First-principles data

3C-carborundum [F-43m, cubic], boron atom occupying a silicon lattice site, defects of charge -1 at 1 × 10²⁰ cm⁻³, no scattering by free electrons or holes by r²SCAN + T-matrix and Boltzmann transport (remark: this method missed its lab check on dopants that give free carriers) → average inverse relaxation time for phonon-defect scattering at 2 THz (mass term only) 0.024 ns⁻¹, average inverse relaxation time for phonon-defect scattering at 3 THz (mass term only) 0.12 ns⁻¹, average inverse relaxation time for phonon-defect scattering at 4 THz (mass term only) 0.40 ns⁻¹, average inverse relaxation time for phonon-defect scattering at 6 THz (mass term only) 2.1 ns⁻¹, average inverse relaxation time for phonon-defect scattering at 8 THz (mass term only) 8.2 ns⁻¹, average inverse relaxation time for phonon-defect scattering at 12 THz (mass term only) 63 ns⁻¹